Formula & Symmetry & System & Method & Remark & Result & experiment \\
\hline
In$_{4}$Te$_{2}$SeS & P3m1 & - & PBE+D3(BJ) & - & ΔH$_{f}$ -0.37 eV/atom & - \\
SrAgSCl & P4/nmm & - & r2SCAN meta-GGA & - & CBM effective mass 0.32 m0 & - \\
ZrC & Fm-3m & in the TiC lattice & DFT (PBEsol) & - & electronic density of states near the Fermi level (within about 0.2 eV) 0.127 states/eV per atom & - \\
LaHO$_{2}$ & P2$_{1}$/m & - & r2SCAN meta-GGA & - & mean atomic volume 13.4 A^3/atom & - \\
Cd$_{2}$AsCl & P3m1 & - & DFT (PBEsol) & without LO-TO splitting & highest Γ-point phonon frequency 214 cm⁻¹ & - \\
CaZnO$_{2}$ & Cmmm & - & rigid-ion Morse (force field) & without LO-TO splitting & highest Γ-point phonon frequency 674 cm⁻¹ & - \\
Zn2SSe & P-4m2 & -1% uniaxial strain along [100] & SevenNet-l3i5 (machine-learned potential) & - & E$_{strain}$ 0.497 meV per atom; stress along the uniaxial loading direction (positive for tension) -0.727 GPa & - \\
Mg₃SSeTe & P3m1 & at 1 GPa & WC & - & direction-averaged hole mass m$_{h}$ (harmonic mean) 0.461 m0 & - \\
LaPIn₂O₆ & P3̄m1, #164 & - & DFT (PBEsol) & - & ρ$_{calc}$ 5.844 g/cm^3; average nearest-neighbour interatomic distance 2.153 Å; length of lattice vector a 3.646 Å; unit-cell edge length c 12.23 Å; mean distance between the phosphorus site and the 6 closest atoms 2.239 Å & - \\
Si$_{5}$GeP$_{8}$ & Cc & - & PET-MAD-S 1.6 (machine-learned potential) & - & ΔH$_{f}$ 0.00 eV/atom & - \\
SnSb & P6/mmm & pressurized to 3 GPa & PET-OMat-S (machine-learned potential) & without LO-TO splitting & highest Γ-point phonon frequency 128 cm⁻¹ & - \\
Sr$_{2}$ScTaO$_{6}$ & R-3 & - & DFT (PBEsol) & - & ρ$_{calc}$ 6.345 g/cm^3; average nearest-neighbour interatomic distance 2.106 Å; length of lattice vector a 5.706 Å; unit-cell edge length c 13.84 Å; mean distance between the scandium site and the 6 closest atoms 2.086 Å & - \\
α-quartz SiO2 & P3221 & +0.8% biaxial strain in the (0001) plane & PW91 & doubtful: it includes the strain energy of another functional's geometry & E$_{strain}$ -3.700 meV per atom & - \\
BaSrTi$_{2}$O$_{6}$ & P4/mmm & - & DFT-LDA & - & computed energy band gap 1.69 eV & Ba0.5Sr0.5TiO3 (alloy, Pm-3m): optical gap = 3.96 eV (film) \\
Sn5C3Ge2 & Imm2 & - & PET-OMat-S (machine-learned potential) & without LO-TO splitting & highest Γ-point phonon frequency 561 cm⁻¹ & - \\
Zr$_{2}$SiN$_{4}$ & Fd-3m & - & MACE-MPA-0 (machine-learned potential) & without LO-TO splitting & highest Γ-point phonon frequency 732 cm⁻¹ & - \\
LiAuF6 & R-3 & -1.6% biaxial strain in the (0001) plane & DFT-LDA & without LO-TO splitting & highest Γ-point phonon frequency 632 cm⁻¹ & - \\
Ga$_{2}$TeSe & P-6m2 & - & MACE-MPA-0+D3(BJ) (machine-learned potential) & - & K$_{0}$ 34 GPa & - \\
L12 Pt$_{3}$Zn & - & - & rev-vdW-DF2 & - & electronic density of states near the Fermi level (within about 0.2 eV) 0.880 states/eV per atom; Fermi-surface average of v$_{F}$ 4.365 10⁵ m/s & - \\
Mn$_{2}$GaAlGe$_{2}$ & P4mm & - & DFT (PBEsol) & - & net spin moment 0.57 Bohr magnetons per atom & - \\
NaYPd10 & P6/mmm & - & DFT (PBE) & - & electronic density of states near the Fermi level (within about 0.4 eV) 0.815 states/eV per atom & - \\
LaYAl2O6 & R32 & - & GW (G0W0 from PBE) & - & computed minimum vertical band gap 6.886 eV & - \\
CsAu$_{3}$S$_{2}$ & P-3m1 & - & WC & - & computed energy band gap 2.02 eV & - \\
SrNbSbS6 & P312 & -1.5% uniaxial strain along [0001] & DFT-LDA & - & E$_{strain}$ 0.600 meV per atom; stress along the uniaxial loading direction (positive for tension) -0.469 GPa & - \\